DFT results

At the r2SCAN-D4/SMD//B3LYP-D4 level, the Si-Si cleavage reaction between F⁻(aq) and the SiH2(SiH3)-SiH3 cluster model of silicon (2 further explicit waters, etchant at 1 mol/L, associative path) (remark: this method missed its lab check; the change with temperature is unreliable; rough, as its top isn't a saddle) shows a lg(k/s⁻¹) per bond from Eyring theory at 80 °C and c(etchant) = 1 mol/L of -1.6.